First-principles data

DFT-r2SCAN gives Cd1 Rh2 Ti1 (P4/mmm) a volume-specific absorption cross-section σ$_{abs}$/V of a small sphere in H₂O (400–700 nm) of 11 μm²/μm³ and a volume-specific absorption cross-section σ$_{abs}$/V of a small sphere in H₂O (700–1350 nm) of 3.6 μm²/μm³.